Simulation summary

According to PET-OMAD-S (machine-learned potential), BiBr9Cs3Sb [P3m1] (-2.4% uniaxial strain along [1-100]) has a cell volume per atom of 37 Å³/atom.